| Crystal | System | Method | Remark | Result |
|---|---|---|---|---|
| bare (110) face of InP | surface In atom (bonded to 3 P, and to O of the adsorbate; 0.5 Å below the adsorbate-free surface's top heavy atom) beside intact adsorbed H2O2, coverage 0.68 per nm² | r2SCAN ΔSCF on r2SCAN+rVV10 geometries | its lab check passed, but had no case like this; at best metastable, as a reacted form is lower | ΔBE(In 3d5/2) vs. the substrate peak 0.14 eV; In 3d5/2 CLS in the initial-state approximation, relative to the substrate peak -0.12 eV; In 3d5/2 XPS shift due to final-state effects, measured from the substrate's own peak 0.26 eV |
| In2O3(111) (bixbyite, clean surface) | surface In atom (bonded to 5 O, and to N of the adsorbate; 1.0 Å below the adsorbate-free surface's top heavy atom; one of 2 alike) beside intact adsorbed HfCp(NMe2)3, coverage 0.56 per nm² | HSE06 ΔSCF on r2SCAN+rVV10 geometries | its lab check passed, but had no case like this; at best metastable, as a reacted form is lower | ΔBE(In 3d5/2) vs. the substrate peak 0.10 eV |